Computed values

* CuAu-ordered In0.5Ga0.5P: LDA (remark: doubtful: it includes the strain energy of another functional's geometry) alloy formation enthalpy from the F-43m parent compounds GaP and InP 24.42 meV/atom